barium molybdenum oxide (BaMo2O4) (#141) / PBEsol+DMFT / largest long-lived d-shell local moment in the paramagnetic state 2.695 μ_B / largest instantaneous d-shell moment m_inst 2.883 μ_B
CrCo2Ge (Fm-3m), -1.5% biaxial strain in the (110) plane / PBEsol+DMFT / largest long-lived d-shell local moment in the paramagnetic state 2.727 μ_B / largest instantaneous d-shell moment m_inst 3.137 μ_B
hafnium titanium bismuth arsenide (Hf3TiBi2As2) (#156) / PBEsol+DMFT / largest long-lived d-shell local moment in the paramagnetic state 0.102 μ_B / largest instantaneous d-shell moment m_inst 1.662 μ_B / quasiparticle mass enhancement factor m*/m_b 1.083
vanadium titanium telluride (VTi3Te8) (#166) / PBEsol+DMFT / largest long-lived d-shell local moment in the paramagnetic state 1.554 μ_B / largest instantaneous d-shell moment m_inst 2.335 μ_B / quasiparticle mass enhancement factor m*/m_b 2.054
Fe6BSi2 (#189), under biaxial strain of +3% in the (0001) plane / PBEsol+DMFT / largest long-lived d-shell local moment in the paramagnetic state 1.466 μ_B / largest instantaneous d-shell moment m_inst 2.132 μ_B / quasiparticle mass enhancement factor m*/m_b 3.289
VTaCS2 (#156) / PBEsol+DMFT / largest long-lived d-shell local moment in the paramagnetic state 0.089 μ_B / largest instantaneous d-shell moment m_inst 1.764 μ_B / quasiparticle mass enhancement factor m*/m_b 1.119
intermetallic CaMnAl6 (#123) / PBEsol+DMFT / largest long-lived d-shell local moment in the paramagnetic state 2.318 μ_B / largest instantaneous d-shell moment m_inst 2.713 μ_B
cadmium cobalt fluoride (CdCoF5) (#71), shear strain of +3.6% between the [010] and [001] directions / PBEsol+DMFT / largest long-lived d-shell local moment in the paramagnetic state 3.804 μ_B / largest instantaneous d-shell moment m_inst 3.827 μ_B
titanium iron fluoride (Ti2FeF9) (#164) / PBEsol+DMFT / largest long-lived d-shell local moment in the paramagnetic state 4.885 μ_B / largest instantaneous d-shell moment m_inst 4.897 μ_B
barium nickel oxide (Ba6Ni5O15) (#155) / PBEsol+DMFT / largest long-lived d-shell local moment in the paramagnetic state 1.923 μ_B / largest instantaneous d-shell moment m_inst 1.950 μ_B
BaSr2RuSb2O6 (#156), under biaxial strain of +3% in the (0001) plane / PBEsol+DMFT / largest long-lived d-shell local moment in the paramagnetic state 0.038 μ_B / largest instantaneous d-shell moment m_inst 0.993 μ_B / quasiparticle mass enhancement factor m*/m_b 1.034
Zr6AlCrO2 (Amm2), at 4 GPa / PBEsol+DMFT / largest long-lived d-shell local moment in the paramagnetic state 0.606 μ_B / largest instantaneous d-shell moment m_inst 2.198 μ_B / quasiparticle mass enhancement factor m*/m_b 1.143
intermetallic RuCo4NiGa2 (#166) / PBEsol+DMFT / largest long-lived d-shell local moment in the paramagnetic state 0.848 μ_B / largest instantaneous d-shell moment m_inst 1.644 μ_B / quasiparticle mass enhancement factor m*/m_b 2.426
La2Mo2C3 (C2/m) / PBEsol+DMFT / largest long-lived d-shell local moment in the paramagnetic state 0.065 μ_B / largest instantaneous d-shell moment m_inst 1.734 μ_B / quasiparticle mass enhancement factor m*/m_b 1.053
CrMg6 (Fm-3m) / PBEsol+DMFT (remark: not the ground state) / largest long-lived d-shell local moment in the paramagnetic state 3.815 μ_B / largest instantaneous d-shell moment m_inst 3.935 μ_B
intermetallic Pd4CoNi4 (#139) / PBEsol+DMFT / largest long-lived d-shell local moment in the paramagnetic state 1.759 μ_B / largest instantaneous d-shell moment m_inst 1.951 μ_B
La2RhIn4Ge2 (I4/mmm), on the lattice of La2RhAl4Ge2 / PBEsol+DMFT / largest long-lived d-shell local moment in the paramagnetic state 0.046 μ_B / largest instantaneous d-shell moment m_inst 1.065 μ_B / quasiparticle mass enhancement factor m*/m_b 1.006
scandium iridium cobalt boride (ScIrCoB2) (#119) / PBEsol+DMFT / largest long-lived d-shell local moment in the paramagnetic state 0.086 μ_B / largest instantaneous d-shell moment m_inst 1.415 μ_B / quasiparticle mass enhancement factor m*/m_b 1.118
barium cobalt arsenide (BaCo6As2) (#123), +2.4% (001) biaxial strain, out-of-plane dimension fixed / PBEsol+DMFT / largest long-lived d-shell local moment in the paramagnetic state 1.206 μ_B / largest instantaneous d-shell moment m_inst 1.703 μ_B / quasiparticle mass enhancement factor m*/m_b 2.717
ScNi2B2C (#139) / PBEsol+DMFT / largest long-lived d-shell local moment in the paramagnetic state 0.061 μ_B / largest instantaneous d-shell moment m_inst 1.040 μ_B / quasiparticle mass enhancement factor m*/m_b 1.141
calcium copper bromide (CaCuBr6) (#148) / PBEsol+DMFT / largest long-lived d-shell local moment in the paramagnetic state 0.017 μ_B / largest instantaneous d-shell moment m_inst 0.294 μ_B / quasiparticle mass enhancement factor m*/m_b 1.001
manganese iron cobalt arsenide (MnFeCo2As2) (#26) / PBEsol+DMFT / largest long-lived d-shell local moment in the paramagnetic state 3.066 μ_B / largest instantaneous d-shell moment m_inst 3.321 μ_B
titanium nickel arsenide (TiNi5As) (#123) / PBEsol+DMFT / largest long-lived d-shell local moment in the paramagnetic state 0.041 μ_B / largest instantaneous d-shell moment m_inst 1.601 μ_B / quasiparticle mass enhancement factor m*/m_b 1.303
MnTi3O8 (R-3m) / PBEsol+DMFT / largest long-lived d-shell local moment in the paramagnetic state 2.984 μ_B / largest instantaneous d-shell moment m_inst 3.188 μ_B
AlB2-type CrB2, under biaxial strain of -1% in the (0001) plane / PBEsol+DMFT / largest long-lived d-shell local moment in the paramagnetic state 0.849 μ_B / largest instantaneous d-shell moment m_inst 2.045 μ_B / quasiparticle mass enhancement factor m*/m_b 2.159
La2Fe17 (R-3m) / PBEsol+DMFT / largest long-lived d-shell local moment in the paramagnetic state 1.412 μ_B / largest instantaneous d-shell moment m_inst 2.212 μ_B / quasiparticle mass enhancement factor m*/m_b 2.866
intermetallic Mn3Sn (#194), P = 2 GPa / PBEsol+DMFT / largest long-lived d-shell local moment in the paramagnetic state 1.965 μ_B / largest instantaneous d-shell moment m_inst 2.654 μ_B
intermetallic MnRh2Cd4 (#123) / PBEsol+DMFT / largest long-lived d-shell local moment in the paramagnetic state 3.657 μ_B / largest instantaneous d-shell moment m_inst 3.748 μ_B
molybdenum manganese arsenide (MoMnAs) (#129), uniaxial strain ∥ [100]: -3% / PBEsol+DMFT / largest long-lived d-shell local moment in the paramagnetic state 2.962 μ_B / largest instantaneous d-shell moment m_inst 3.266 μ_B
hafnium ruthenium chloride (HfRuCl6) (#162) / PBEsol+DMFT / largest long-lived d-shell local moment in the paramagnetic state 0.061 μ_B / largest instantaneous d-shell moment m_inst 1.089 μ_B
intermetallic Co3NiAl2 (#8) / PBEsol+DMFT / largest long-lived d-shell local moment in the paramagnetic state 0.499 μ_B / largest instantaneous d-shell moment m_inst 1.495 μ_B / quasiparticle mass enhancement factor m*/m_b 1.685
MnFe8Pt (Cmmm) / PBEsol+DMFT / largest long-lived d-shell local moment in the paramagnetic state 3.283 μ_B / largest instantaneous d-shell moment m_inst 3.500 μ_B